Simulation summary

According to r²SCAN with semicore states, an O atom (bonded to 1 In, 1 Ga and 1 Zn at 1.79 to 2.16 Å) in a-InGaZnO$_4$ cooled at a rate of 270 × 10¹² K/s (defect-free, melt-quenched sample 2) (remark: such values missed their lab check; a learned potential made the glass) has a ¹⁷O quadrupolar coupling constant C_Q of -4.06 MHz.